crystal  symmetry  system  theory  remark  formation energy [eV]
CdZn₂SSe₂  I4̄m2, no. 119  neutral interstitial H (Hᵢ), 30-atom host supercell, chemical potentials taken from the elemental phases  PBEsol  -  1.88
V6WGe  Pm-3  neutral Ge-on-V antisite, 32-atom cell, from the pure elements  optPBE-vdW  doubtful: it includes the strain energy of another functional's geometry  0.72
Ga₂Al₅As₄Sb₃  R3m, no. 160  neutral Sb monovacancy (VSb) (site 3 of 3), 42-atom host supercell, chemical potentials taken from the elemental phases  SevenNet-l3i5 (machine-learned potential)  -  2.31
Sc₂IrCrO₈  Cmmm, no. 65  neutral O monovacancy (VO) (next to 1 Cr and 2 Sc), 24-atom host supercell, chemical potentials taken from the elemental phases  mBEEF  doubtful: it includes the strain energy of another functional's geometry  2.24
ordered Zr₀.₇₅Ti₀.₂₅N  Cmmm, no. 65  neutral N monovacancy (VN) (next to 2 Ti and 4 Zr), 32-atom host supercell, chemical potentials taken from the elemental phases  LDA  doubtful: it includes the strain energy of another functional's geometry  3.67
Sr₂AgGa  P4/mmm, no. 123  neutral Ga monovacancy (VGa), 32-atom host supercell, chemical potentials taken from the elemental phases  SevenNet-l3i5 (machine-learned potential)  -  0.77
MgRuCoGe  F4̄3m, no. 216  neutral Mg monovacancy (VMg), 32-atom host supercell, chemical potentials taken from the elemental phases  HSE06  doubtful: it includes the strain energy of another functional's geometry  2.33
V₂Cr₂GaSe₈  Imm2, no. 44  neutral Se monovacancy (v(Se)) (next to 2 Cr and 1 V), 26-atom host supercell, chemical potentials taken from the elemental phases  r²SCAN  -  2.08
CaScHf2N4  Imma  neutral Hf-on-Sc antisite, 32-atom cell, from the pure elements  r²SCAN+SOC  doubtful: it includes the strain energy of another functional's geometry  0.72
Zr₃NiCu₂Al₃  P31m, no. 157  neutral antisite Cu on the Zr sublattice (CuZr), 27-atom host supercell, chemical potentials taken from the elemental phases  LDA  doubtful: it includes the strain energy of another functional's geometry  2.51
InGa₃N₂Sb₂  R3m, no. 160  neutral Ga monovacancy (VGa) (next to 4 Sb), 32-atom host supercell, chemical potentials taken from the elemental phases  PBEsol  -  -1.02
CoPt₆Ni₅  P4/mmm, no. 123  neutral antisite Pt on the Ni sublattice (PtNi) (site 2 of 3), 48-atom host supercell, chemical potentials taken from the elemental phases  PBEsol  -  0.26